Calculated properties

Within optB88-vdW//rev-vdW-DF2, the CH₂CHCH* + O* → CH₂CCH* + OH* step on the (111) surface of Cu (remark: the same calculation in rev-vdW-DF2 missed its lab check) is found to have an activation energy Ea (reference: reactants adsorbed separately) of 1.09 eV. Within ωB97M-V//ωB97X-D3(BJ), the gas-phase dissociative electron attachment e⁻ + Mo(NtBu)H → MoH⁻ + NtBu (remark: not checked against measurements; a ground state's spin is unsure) is found to have an Eth (thermochemical, 0 K) of 3.45 eV. Mo3B2 in P4/mbm was studied in r²SCAN (remark: not checked against measurements), where its SF,open/SF,total equals 82 %, its fraction of the total Fermi surface area in closed electron pockets equals 14 % and its relative Fermi surface area of closed hole-like pockets equals 4 %. Within HSE, Al on Si's site next to a vacancy of O in Si2N2O in Cmc21 (charge 0, spin 1/2, about C1 symmetry, nucleus: N with 2 Si at 1.69 to 1.70 Å and 1 Al at 1.80 Å, 3.88 Å from the atom with the most spin) (remark: this charge is never the stable one) is found to have a PAW-sphere p spin population of the atom of 0.017 electrons. Substitutional Ta in Si-I (charge +1, Ta relaxed off the site) was studied in GGA-PBEsol (remark: from a small supercell, whose images affect the defect strongly), where its Ta–Si distance for the 3 nearest Si atoms among the neighbors of Ta and of its initial site equals 2.45 Å, its spring constant for stretching between tantalum and each of the 3 closest silicon atoms adjacent to it or to its initial position equals 10.8 eV/Å², its interatomic distance between Ta and the 4th nearest of the silicon atoms neighboring it or its starting position equals 2.74 Å, its stretching constant k(Ta–Si) for the 4th nearest Si among atoms neighboring Ta or its starting site equals 3.1 eV/Å², its tantalum–silicon separation for the 5th to 7th nearest Si atoms in the combined coordination environment of Ta and its original site equals 3.08 Å and its radial force constant for the 5th to 7th shortest Ta–Si contacts (counting Si atoms neighbouring Ta or its unrelaxed site) equals 0.7 eV/Å². a single B-for-Sc substitution 0.2 Å under the mixed Al–Sc termination of Al₃Sc(111) (B relaxes off the site) was studied in r2SCAN+rVV10 on rescaled rev-vdW-DF2 geometries (remark: the same calculation in rev-vdW-DF2 missed its lab check on pure metals; metastable, as a structure with a displaced host atom lies lower), where its substitutional incorporation energy (B source: gaseous BH₃ minus 3/2 H₂, Sc sink: crystalline Sc) equals 2.43 eV and its ΔE_seg (this site minus the equivalent site at 4.9 Å depth) equals -0.69 eV. SiMe3(OMe) adsorbed on α-cristobalite SiO2(101) with 4.9 single silanols per nm² (coverage 0.61 per nm², intact) was studied in HSE06-D3//r2SCAN+rVV10 (remark: the same calculation in r2SCAN+rVV10 missed its lab check), where its adsorption energy E_ads (negative = exothermic) equals -0.90 eV. The reaction FC6H4NH2 → C6H5FN* + H* (by N-H scission, opening one of the surface's Si-N bonds) on amorphous Si₃N₄ film surface with NH₂ and NH site densities of 4.3 and 4.3 nm⁻², respectively (1.16 nm² cell) was studied in optB88-vdW//r2SCAN+rVV10 (remark: not checked against measurements; its edge-sharing tetrahedra may be unusually reactive; one patch of a glass that a learned potential made; the slab has a lower form), where its reaction energy to the adsorbed products, relative to the separated reactants equals -0.82 eV. Within harmonic transition-state theory on r2SCAN+rVV10//rev-vdW-DF2, CH₂CHCCH₂* → CH₂CHCCH* + H* on Mo(110) (remark: the same calculation in rev-vdW-DF2 missed its lab check on barriers) is found to have a base-10 logarithm of the forward reaction rate constant in s⁻¹ at 200 °C of 11.3, a base-10 logarithm of the forward reaction rate constant in s⁻¹ at 300 °C of 11.6, a base-10 logarithm of the forward reaction rate constant in s⁻¹ at 400 °C of 11.9 and a common logarithm of the rate constant of the back reaction in s⁻¹ per site, at 300 °C and unit coverages of 3.6. Within RPBE//r2SCAN+rVV10, the reaction PH3(g) → PH2* + H* (dissociative adsorption; PH2 goes to the Ga atom and H to the P atom) at two bonded surface atoms (bare Ga and bare P) on adsorbate-free GaP(110) (1.25 nm² cell) (remark: r2SCAN+rVV10 missed its lab check on barriers) is found to have a forward barrier from the adsorbed state of 1.21 eV, a transition-state energy relative to the separated reactants of 0.97 eV and an activation energy of the backward reaction of 1.23 eV. HfCl₂Br → HfCl₂ + Br (gas phase) was studied in CCSD(T)//ωB97X-D3(BJ) (remark: not checked against measurements; spin-contaminated), where its energy required to break the bond at T = 0 K equals 4.41 eV. Within LAK on r2SCAN geometries, an In atom (neighbours O at 2.11, 2.15, 2.18 and 2.19 Å; nearest metal Zn at 2.96 Å; 2.11 Å from the defect) at an O vacancy holding one H (charge 0; as H on metal; the missing O was bonded to 3 In; nearest metals In at 1.9 Å, In at 2.1 Å, In at 2.5 Å, Zn at 2.6 Å and In at 3.6 Å) in non-crystalline In–Ga–Zn oxide with [In]:[Ga]:[Zn] = 3:1:1 (remark: not checked against measurements; a learned potential made the glass; the isotropic part lacks core polarization; this form is never the stable one in HSE06) is found to have a ¹¹⁵In hyperfine tensor average (Axx + Ayy + Azz)/3 of 1675 MHz, a ¹¹⁵In hyperfine interaction along the principal axis of weakest coupling of 1599 MHz, a principal ¹¹⁵In hyperfine coupling constant of intermediate magnitude of 1602 MHz and a ¹¹⁵In HFCC (largest-magnitude principal component) of 1823 MHz. Within CCSD(T)//ωB97X-D3(BJ), the gas-phase ion-pair formation e⁻ + TiF2(NMe2) → TiF(NMe2)⁺ + F⁻ + e⁻ (remark: not checked against measurements) is found to have an Eth (thermochemical, 0 K) of 9.89 eV. A Ni dopant on a Si site in zinc blende Ge₀.₅Si₀.₅ in F-43m (ordered model, neutral, 1e20 defects/cm³, 300 K, relaxation-time approximation) was studied in PBEsol (partly with r2SCAN force constants) + T-matrix and Boltzmann transport (remark: the same calculation in r2SCAN missed its lab check; rough, as its electronic state depends on the k-points; the real, disordered material conducts heat much less well; the force constants are rough; sensitive to a small gap between the defect's levels), where its phonon frequency at 50% cumulative lattice thermal conductivity equals 2.7 THz and its phonon MFP Λ at κ_cum/κL = 50% equals 67 nm. A free-standing 1.02 nm diameter [100] nanowire of NbAs in I41md (16 atoms per repeat, as Nb8As8) was studied in PBEsol on rescaled r2SCAN geometries (remark: this method missed its lab check on elements' work functions; partly reconstructed from the ideal cut), where its electron work function equals 4.26 eV. The adsorbed product of the step O-MoO2Cl* + H2O → O-MoO2(OH)* + HCl (earlier: MoO2Cl2 binds at O-H and loses Cl as HCl) on hydroxylated monoclinic HfO₂(-111) surface (2.3 terminal OH/nm², 2.3 bridging OH/nm²) (coverage 0.76 per nm²) was studied in r2SCAN on r2SCAN+rVV10 geometries (remark: the product may have lower forms), where its ΔE_vac relative to the adsorbate-free surface equals -0.18 eV. the gas-phase reaction BiH2(OiPr) → BiH2 + OiPr was studied in a collision-limit estimate on PBE0-D3(BJ) (remark: not checked against measurements), where its common logarithm of an upper bound on the high-pressure-limit rate constant in s⁻¹ at 200 °C equals -6.1, its common logarithm of an upper bound on the high-pressure-limit rate constant in s⁻¹ at 300 °C equals -1.9 and its common logarithm of an upper bound on the high-pressure-limit rate constant in s⁻¹ at 400 °C equals 1.1. Within HSE06 ΔSCF, a Si atom (bonded to 4 O at 1.60 to 1.63 Å; 1.5 Å from the defect's centre; 5.1 Å into the amorphous SiO2 from the interface at the Ga face (0001) of GaN) at an O vacancy (charge +2; 4.4 Å into the amorphous SiO2 from the interface at the Ga face (0001) of GaN) in a stack of GaN with SiO₂ films on its polar faces (remark: atoms' shifts narrowly missed their lab check; one small model of the interface; includes a wider rearrangement of the stack; atoms move off their sites; the defect has rebonded away from its first site; the frozen core made Si's shifts 12% too large in test molecules) is found to have a silicon 2p binding energy minus its average over the interior of the amorphous SiO₂ lacking the defect of 0.62 eV. Within PBE0-D3(BJ)//ωB97X-D3(BJ), gaseous MoO2(OH)⁻ (singlet, anion of: hydroxodioxomolybdenum) is found to have a singlet-to-triplet electronic energy change of 0.10 eV. Within r2SCAN+rVV10//rev-vdW-DF2, the reaction BHCl* → BH* + Cl* on Co(0001) (remark: the same calculation in rev-vdW-DF2 missed its lab check) is found to have an ETS − EIS, with the adsorbed reactant as initial state of 0.35 eV. Within scalar-relativistic MP2, the C + Cs system (two neutral atoms in free space) (lowest electronic state found, relative to the separate atoms) (remark: not checked against measurements) is found to have a pair interaction energy at an interatomic distance of 1 Å of 70.08 eV, a pair interaction energy at an interatomic distance of 1.1 Å of 44.95 eV, a pair interaction energy at an interatomic distance of 1.2 Å of 28.52 eV, a pair interaction energy at an interatomic distance of 1.3 Å of 17.98 eV, a pair interaction energy at an interatomic distance of 1.4 Å of 11.27 eV and a pair interaction energy at an interatomic distance of 1.5 Å of 6.998 eV. Within ωB97M-V/C-PCM//B3LYP-D4, the aqueous-phase reaction SiH₃-SiH₃ + HF₂⁻ (Si–Si cleavage, Si cluster model) (3 further explicit waters, etchant at 1 mol/L, associative path) (remark: this method missed its lab check) is found to have a Gibbs energy of activation at 25 °C taken as the largest increase from the reactants or any preceding minimum of 93.4 kJ/mol and a log10 of the reaction rate per bond in 1/s from the Eyring equation at 25 °C with 1 M etchant of -3.6. Within r²SCAN, an O atom (bonded to 1 In, 1 Ga and 2 Zn; 3.58 Å from the defect) at interstitial H (charge -1; as a hydroxyl; nearest metals In at 2.4 Å, In at 2.6 Å, In at 2.6 Å, Ga at 2.7 Å and In at 3.0 Å) in non-crystalline In–Ga–Zn oxide with [In]:[Ga]:[Zn] = 5:1:3 (remark: such values missed their lab check; a learned potential made the glass; the structure isn't a minimum in HSE06; it may ionize in a larger cell; metals trap two of the electrons, and in HSE06 such forms are almost never as stable as charge +1) is found to have an oxygen-17 quadrupolar coupling C_Q of 2.21 MHz and a quadrupolar asymmetry of 0.89. A C atom (in CH3Zn; bonded to 3 H and Zn) of reacted ZnMe2 (split into CH3Zn (on O) and CH3 (on Al)) on bare, unpassivated (0001) surface of the α polymorph of Al₂O₃ (coverage 0.73 per nm²) was studied in r2SCAN on r2SCAN+rVV10 geometries (remark: other products may be lower), where its Bader charge on C in the ground state equals -0.36 e, its net Bader charge of the core-ionized carbon atom, core-hole charge included equals -1.16 e and its adsorbate's uptake of Bader electrons in response to core ionisation (overstates the charge transfer) equals 0.16.